Simulation summary

According to r2SCAN+U+rVV10, the sodium iron chloride Na3Fe2Cl8 (C2/m, no. 12) has a saturation magnetization of 0.33 T and an electron spin polarisation at εF of -100 %.
According to r²SCAN, the lanthanum magnesium platinum silicide La2MgPt4Si3 (P-4m2, no. 115) has a DOS at EF of 0.40 per eV per atom.